[PBEsol] monoclinic ordered Hf0.5Zr0.5SiO4 (Cm), substitutional niobium impurity at the silicon site (site 1 of 2), on 1 of 6 sublattice sites: net spin magnetisation per cell = 1 μB
[LDA] rhombohedral ordered Mg0.5Zn0.5O (R-3m), substitutional nickel impurity at the zinc site, on 1 of 7 sublattice sites: net spin magnetisation per cell = 1.999 μB, largest atomic spin magnetic moment = 1.498 μB
[PBEsol] rhombohedral ordered AlP0.4As0.6 (R3m), substitutional lead impurity at the aluminum site (site 2 of 5), on 1 of 20 sublattice sites (remark: doubtful: the moment doesn't fit the electron count, so bands are partly filled on this k-mesh): net spin magnetisation per cell = 0.555 μB, largest atomic spin magnetic moment = 0.063 μB
[PBE] monoclinic NaFeO2 (C2/m), substitutional silver impurity at the sodium site, on 1 of 8 sublattice sites: net spin magnetisation per cell = 0.031 μB, largest atomic spin magnetic moment = 3.835 μB
[PBE] Li2TaNbO6 (R3), neutral Nb vacancy, 40-atom cell: net spin magnetisation per cell = 5 μB, largest atomic spin magnetic moment = 0.943 μB
[r2SCAN] willemite-II Si3N4 (I-43d), neutral interstitial nitrogen, simulation box of 56 atoms: net spin magnetisation per cell = 1 μB, largest atomic spin magnetic moment = 0.250 μB
[PBE] orthorhombic Ca3AsSb (Pmm2), substitutional lanthanum impurity at the calcium site (6-fold site), (001) biaxial strain ε∥ = -1% (ordered-cell indexing), 8.33% La (remark: doubtful: the moment doesn't fit the electron count, so bands are partly filled on this k-mesh): net spin magnetisation per cell = 0.853 μB, largest atomic spin magnetic moment = 0.077 μB
[HSE06] In3PAs2 (P3m1), neutral As vacancy (site 2 of 2), 24-atom cell (remark: doubtful): net spin magnetisation per cell = 0.500 μB, largest atomic spin magnetic moment = 0.050 μB